Calculated properties

According to r2SCAN-D4//ωB97X-D3(BJ), the protonolysis reaction YCl3 + (CH3)2NNH2 → Y(CH3N(CH3)NH)Cl2 + HCl in the gas phase (remark: the same calculation in ωB97M-V missed its lab check on transition metals' reaction enthalpies) has an enthalpy of reaction at 298 K of 40.8 kJ mol⁻¹.